When Sc₂HfVO (space group P4/mmm) is calculated with DFT (PBEsol) (remark: not the ground state), the elastic constant C13 is 85.28 GPa, the elastic constant C33 is 198.1 GPa, the elastic constant C44 is 87.08 GPa, the largest spin moment on one atom is 1.272 μB, the Poisson's ratio (Hill average) is 0.266 and the longitudinal speed of sound in a polycrystal is 5.562 km/s.
We ran DFT-LDA on CaAl₂C₂ (space group P-3m1) and found that its elastic constant C13 is 54.62 GPa, its elastic constant C33 is 258.6 GPa, its elastic constant C44 is 115.6 GPa, its Poisson's ratio (Hill average) is 0.169, its longitudinal speed of sound in a polycrystal is 9.746 km/s and its transverse speed of sound in a polycrystal is 6.153 km/s.
We ran DFT (PBEsol) on MgYCu₂ (space group P4/mmm) and found that its elastic constant C13 is 56.26 GPa, its elastic constant C33 is 117.0 GPa, its elastic constant C44 is 33.20 GPa, its Drude plasma energy (mean over directions) is 5.524 eV, its Drude plasma energy (in the basal plane) is 5.502 eV and its Drude plasma energy (along c) is 5.567 eV.
We ran hybrid DFT (HSE06) on Co₃CuAl₂ (space group P4mm) (remark: doubtful: it relaxed to a cell whose proportions differ from the given one's by over 8%) and found that its elastic constant C13 is 91.40 GPa, its elastic constant C33 is 175.5 GPa, its elastic constant C44 is 95.29 GPa, its largest spin moment on one atom is 1.868 μB, its Poisson's ratio (Hill average) is 0.272 and its longitudinal speed of sound in a polycrystal is 5.661 km/s.
We ran DFT (r2SCAN) on AgAlTe₂ (space group P-4m2) and found that its elastic constant C13 is 39.81 GPa, its elastic constant C33 is 65.20 GPa, its elastic constant C44 is 21.49 GPa, its Poisson's ratio (Hill average) is 0.342, its longitudinal speed of sound in a polycrystal is 3.656 km/s and its transverse speed of sound in a polycrystal is 1.790 km/s.
We ran DFT (PBEsol) on CsInF₂Cl₂ (space group P4/mmm) and found that its elastic constant C13 is 21.29 GPa, its elastic constant C33 is 51.59 GPa, its elastic constant C44 is 14.52 GPa, its median energy of the optical transitions is 9.828 eV, its Poisson's ratio (Hill average) is 0.282 and its longitudinal speed of sound in a polycrystal is 4.100 km/s.
We ran DFT (PBEsol) on Zn₆SSe₄Te (space group P3m1) and found that its elastic constant C13 is 36.80 GPa, its elastic constant C33 is 122.9 GPa, its elastic constant C44 is 22.94 GPa, its Poisson's ratio (Hill average) is 0.308, its longitudinal speed of sound in a polycrystal is 4.353 km/s and its transverse speed of sound in a polycrystal is 2.293 km/s.
When V₃GaO₆ (space group R3) is calculated with DFT (PBEsol), the elastic constant C13 is 183.9 GPa, the elastic constant C33 is 319.4 GPa, the elastic constant C44 is 76.64 GPa, the largest spin moment on one atom is 1.605 μB, the Poisson's ratio (Hill average) is 0.393 and the longitudinal speed of sound in a polycrystal is 7.494 km/s.
We ran rVV10 on CaPb₂Br₆ (space group R-3m) and found that its elastic constant C13 is 13.42 GPa, its elastic constant C33 is 21.60 GPa, its elastic constant C44 is 8.24 GPa and its Poisson's ratio (Hill average) is 0.307.
We ran DFT (PBEsol) on AgO (space group P4₂/mmc) and found that its elastic constant C13 is 122.2 GPa, its elastic constant C33 is 224.2 GPa, its elastic constant C44 is 4.77 GPa and its Poisson's ratio (Hill average) is 0.460.
We ran DFT (PBEsol) on Ba2PtSe (space group R-3m) and found that its elastic constant C13 is 32.58 GPa, its elastic constant C33 is 59.54 GPa, its elastic constant C44 is 29.84 GPa, its Poisson's ratio (Hill average) is 0.288, its longitudinal speed of sound in a polycrystal is 3.163 km/s and its transverse speed of sound in a polycrystal is 1.726 km/s.
We ran DFT (PBEsol) on AgCu (space group P4/mmm) and found that its elastic constant C13 is 124.0 GPa, its elastic constant C33 is 156.8 GPa, its elastic constant C44 is 68.06 GPa, its Poisson's ratio (Hill average) is 0.358, its longitudinal speed of sound in a polycrystal is 4.410 km/s and its transverse speed of sound in a polycrystal is 2.073 km/s.
When Ti2MoAl (space group P4/mmm) is calculated with DFT (r2SCAN), the elastic constant C13 is 96.92 GPa, the elastic constant C33 is 217.4 GPa, the elastic constant C44 is 54.78 GPa, the Poisson's ratio (Hill average) is 0.311, the longitudinal speed of sound in a polycrystal is 6.354 km/s and the transverse speed of sound in a polycrystal is 3.329 km/s.
When Lu₂Al₂GaN₅ (space group R-3m) is calculated with DFT (PBEsol), the elastic constant C13 is 95.89 GPa, the elastic constant C33 is 459.0 GPa, the elastic constant C44 is 104.4 GPa, the Poisson's ratio (Hill average) is 0.275, the longitudinal speed of sound in a polycrystal is 6.505 km/s and the transverse speed of sound in a polycrystal is 3.623 km/s.
We ran DFT (PBEsol) on Cs₂KOCl (space group P4/mmm) and found that its elastic constant C13 is 7.03 GPa, its elastic constant C33 is 45.72 GPa, its elastic constant C44 is 7.21 GPa, its Poisson's ratio (Hill average) is 0.274, its longitudinal speed of sound in a polycrystal is 3.013 km/s and its transverse speed of sound in a polycrystal is 1.681 km/s.
We ran DFT (PBEsol) on Be3Cd3S5Se (space group P3m1) and found that its elastic constant C13 is 46.84 GPa, its elastic constant C33 is 168.9 GPa, its elastic constant C44 is 19.51 GPa, its Poisson's ratio (Hill average) is 0.333, its longitudinal speed of sound in a polycrystal is 4.923 km/s and its transverse speed of sound in a polycrystal is 2.462 km/s.
We ran DFT (PBEsol) on CaZnPH (space group R-3m) and found that its elastic constant C13 is 29.05 GPa, its elastic constant C33 is 111.7 GPa, its elastic constant C44 is 48.05 GPa, its Poisson's ratio (Hill average) is 0.196, its longitudinal speed of sound in a polycrystal is 6.134 km/s and its transverse speed of sound in a polycrystal is 3.770 km/s.
When RbICl2 (space group R-3m) is calculated with DFT (PBEsol), the elastic constant C13 is 7.74 GPa, the elastic constant C33 is 15.15 GPa, the elastic constant C44 is 6.98 GPa, the Poisson's ratio (Hill average) is 0.314, the longitudinal speed of sound in a polycrystal is 2.232 km/s and the transverse speed of sound in a polycrystal is 1.162 km/s.
We ran DFT (PBEsol) on Mo2RuNi (space group P4/mmm) and found that its elastic constant C13 is 214.7 GPa, its elastic constant C33 is 434.1 GPa, its elastic constant C44 is 173.3 GPa, its Poisson's ratio (Hill average) is 0.302, its longitudinal speed of sound in a polycrystal is 6.528 km/s and its transverse speed of sound in a polycrystal is 3.475 km/s.
When Be₂CdZnS₄ (space group P3m1) is calculated with DFT (PBEsol), the elastic constant C13 is 47.38 GPa, the elastic constant C33 is 185.4 GPa, the elastic constant C44 is 27.62 GPa, the Poisson's ratio (Hill average) is 0.306, the longitudinal speed of sound in a polycrystal is 5.734 km/s and the transverse speed of sound in a polycrystal is 3.034 km/s.
When HfTiNbPd (space group P4mm) is calculated with DFT (PBEsol), the elastic constant C13 is 118.0 GPa, the elastic constant C33 is 219.6 GPa, the elastic constant C44 is 68.00 GPa, the Drude plasma energy (mean over directions) is 4.874 eV, the Drude plasma energy (in the basal plane) is 5.241 eV and the resistivity times mean free path, ρλ (mean over directions) is 9.814 10⁻¹⁶ Ω m².
When Sc₆CuP₂ (space group P-62m) is calculated with hybrid DFT (HSE06), the elastic constant C13 is 58.87 GPa, the elastic constant C33 is 120.2 GPa, the elastic constant C44 is 63.65 GPa, the largest spin moment on one atom is 0.653 μB, the Poisson's ratio (Hill average) is 0.244 and the longitudinal speed of sound in a polycrystal is 6.499 km/s.
When MgMoNi₂C (space group P4/mmm) is calculated with DFT (r2SCAN), the elastic constant C13 is 80.67 GPa, the elastic constant C33 is 511.3 GPa, the elastic constant C44 is 66.25 GPa, the largest spin moment on one atom is 0.508 μB, the Poisson's ratio (Hill average) is 0.295 and the longitudinal speed of sound in a polycrystal is 6.734 km/s.
We ran DFT (r2SCAN) on Al₄P₂AsSb (space group P-42m) and found that its elastic constant C13 is 55.66 GPa, its elastic constant C33 is 116.7 GPa, its elastic constant C44 is 56.28 GPa, its Poisson's ratio (Hill average) is 0.257, its Vickers hardness (empirical estimate) is 6.673 GPa and its longitudinal speed of sound in a polycrystal is 6.410 km/s.